Computed values

CdHg4SeTe4 (space group R3m, No. 160), +1.5% biaxial strain in the (11-20) plane by HSE12s -> volume 34.6 Å³ per atom
CaZn2PCl3 (space group Pm) by PET-OMAD-S+D3(BJ) (machine-learned potential) -> shear modulus (Hill average) 13.70 GPa, Young's modulus (Hill average) 36.47 GPa, Poisson's ratio (Hill average) 0.331, longitudinal speed of sound in a polycrystal 4.113 km/s, transverse speed of sound in a polycrystal 2.067 km/s, elastic Debye temperature 243.4 K
CdBiO2I (space group I4mm) by rMGGAC -> median energy of the optical transitions 6.255 eV
Sr2CaZr3N6 (space group C2/m, No. 12) by HSE03 -> hole mass (harmonic mean over directions) 0.410 m_e, shear modulus (Hill average) 121.1 GPa, Young's modulus (Hill average) 292.8 GPa, highest zone-centre vibration of the computed cell 613.4 cm⁻¹, energy of mixing from CaZrN2 and SrZrN2 in the R-3m structure 12.67 meV/atom, Poisson's ratio (Hill average) 0.209
L11 CuNi by r²SCAN+rVV10 -> volume 10.8 Å³ per atom
Sr2CuO3 (space group Immm), +2% uniaxial strain along [001], other dimensions held by HSE06 -> lowest optical phonon at the zone centre (negative if imaginary) 111.8 cm⁻¹
La2RhGe (space group Amm2) by HSE06 -> bulk modulus 71 GPa
Cd3HgS3Se (space group P3m1, No. 156) by r²SCAN -> hole mass (harmonic mean over directions) 0.277 m_e
CsClF6 (space group R-3), -0.8% biaxial strain in the (0001) plane by GGA-PBEsol -> volume 17.4 Å³ per atom
Mg3CdS4 (space group P-43m), -2.25% uniaxial strain along [001] by HSEsol -> volume 22.7 Å³ per atom
hafnium silicate (HfSiO4) (space group I41/amd, No. 141), -3% uniaxial strain along [110], other dimensions held by r²SCAN -> mean distance to the nearest neighbour 1.690 Å, shortest distance from O to its first shell of neighbours 1.612 Å, longest distance from O to its first shell of neighbours 1.612 Å
AuPS2 (space group Cm, No. 8) by MGGAC (remark: doubtful) -> mean electron mass 0.45 electron masses